Au4Li12SO11 (Amm2, orthorhombic) (+1.5% [010] uniaxial strain, lateral dimensions fixed) was studied in PBEsol, where its strain energy equals 0.953 meV atom⁻¹ and its σ_uniaxial (tensile > 0) equals 1.847 GPa.
Within PET-OMat-S (machine-learned potential), Zr2HfLa4O12 (R-3, rhombohedral) (under uniaxial strain of -1% in the [11-20] direction) is found to have a strain energy of 0.903 meV atom⁻¹ and a σ_uniaxial (tensile > 0) of -2.084 GPa.
Within MACE-MPA-0 (machine-learned potential), B1 InN (under biaxial strain of +0.8% in the (001) plane) is found to have a strain energy of 1.436 meV atom⁻¹ and an average in-plane stress (tensile positive) of 2.178 GPa.
SnTiBa2O6 (P4/mmm, tetragonal) (under uniaxial strain of -1% in the [001] direction) was studied in r2SCAN, where its strain energy equals 1.186 meV atom⁻¹ and its σ_uniaxial (tensile > 0) equals -2.576 GPa.
Within PBEsol, Sn2TiSi3O12 (P2, monoclinic) (under biaxial strain of +2% in the (100) plane) is found to have a strain energy of 1.785 meV atom⁻¹ and an average in-plane stress (tensile positive) of 0.936 GPa.
ZrTiSi4 (C2/m) (+1.6% biaxial strain in the (100) plane) was studied in PET-MAD-S 1.6 (machine-learned potential), where its strain energy equals 6.692 meV atom⁻¹ and its average in-plane stress (tensile positive) equals 4.200 GPa.
beta-Si3N4 (under biaxial strain of +0.75% in the (0001) plane) was studied in PET-OMat-S (machine-learned potential), where its strain energy equals 1.932 meV atom⁻¹ and its average in-plane stress (tensile positive) equals 3.881 GPa.
NiCoGeSi (Pmm2, orthorhombic) (under uniaxial strain of -2.25% in the [100] direction) was studied in SevenNet-l3i5 (machine-learned potential), where its strain energy equals 1.177 meV atom⁻¹ and its σ_uniaxial (tensile > 0) equals -1.489 GPa.
Within PBE+D3(BJ), ordered WS0.25Se1.75 (Cm, monoclinic) (under uniaxial strain of +3% in the [100] direction) is found to have a strain energy of 2.718 meV atom⁻¹ and a σ_uniaxial (tensile > 0) of 1.414 GPa.
HfTiO4 (I-4m2) (+1.5% biaxial strain in the (110) plane) was studied in PBE, where its strain energy equals 3.266 meV atom⁻¹ and its average in-plane stress (tensile positive) equals 2.919 GPa.
Within rev-vdW-DF2, Sn2NF (Pmn21, orthorhombic) (under uniaxial strain of -2% in the [100] direction) is found to have a strain energy of 1.991 meV atom⁻¹ and a σ_uniaxial (tensile > 0) of -1.507 GPa.
Cr2InAgO8 (I-4, tetragonal) (under biaxial strain of +0.8% in the (001) plane) was studied in PET-OMAD-S (machine-learned potential), where its strain energy equals 0.635 meV atom⁻¹ and its average in-plane stress (tensile positive) equals 1.103 GPa.